DFT (PBE) predicts that hexagonal NbCu2 (space group No. 181) (at 4.5 GPa) has a density of electronic states g(E) within roughly 0.2 eV on either side of the Fermi level of 0.647 states/eV per atom. PW91 predicts that orthorhombic Ni2GaBi (space group No. 31) (+0.75% uniaxial strain along [001]) has a density of electronic states g(E) within roughly 0.2 eV on either side of the Fermi level of 0.614 states/eV per atom. optB86b-vdW predicts that orthorhombic Hf3TiB4 (space group No. 65) has a density of electronic states g(E) within roughly 0.2 eV on either side of the Fermi level of 0.530 states/eV per atom. PW91 gives PdNiSi2 (space group Pmn21) (+1% biaxial strain in the (100) plane, other dimensions held) a density of electronic states g(E) within roughly 0.2 eV on either side of the Fermi level of 0.279 states/eV per atom. DFT (PBEsol) gives cubic MgSc (space group No. 221) a density of electronic states g(E) within roughly 0.2 eV on either side of the Fermi level of 1.217 states/eV per atom and a mean Fermi speed of 3.154 10⁵ m/s. RPBE gives monoclinic Nb7V (space group No. 10) (+2.4% uniaxial strain along [010]) a density of electronic states g(E) within roughly 0.2 eV on either side of the Fermi level of 1.486 states/eV per atom. DFT (PBEsol) predicts that monoclinic HfSnS4 (space group No. 12) (remark: doubtful) has a density of electronic states g(E) within roughly 0.2 eV on either side of the Fermi level of 0.095 states/eV per atom. r2SCAN meta-GGA predicts that tetragonal Ru2PtCuAl2 (space group No. 123) (remark: doubtful: the average over energy may be far from the value at the Fermi level itself, and can even change the other way) has a density of electronic states g(E) within roughly 0.2 eV on either side of the Fermi level of 0.884 states/eV per atom. DFT (PBEsol) predicts that hexagonal Zn2Bi (space group No. 194) has a density of electronic states g(E) within roughly 0.2 eV on either side of the Fermi level of 0.459 states/eV per atom. DFT-LDA predicts that cubic antiperovskite Ni3GaN has a density of electronic states g(E) within roughly 0.2 eV on either side of the Fermi level of 0.361 states/eV per atom. DFT (PBEsol) predicts that AuCuSn2 (space group P-6m2) (-1% uniaxial strain along [1-100]) has a density of electronic states g(E) within roughly 0.2 eV on either side of the Fermi level of 0.342 states/eV per atom, an energy relative to the unstrained structure of 0.574 meV per atom and an axial stress under uniaxial loading (tensile positive) of -0.812 GPa. WC gives HfNbN2 (space group P3m1) a density of electronic states g(E) within roughly 0.2 eV on either side of the Fermi level of 0.696 states/eV per atom and a mean Fermi speed of 2.751 10⁵ m/s.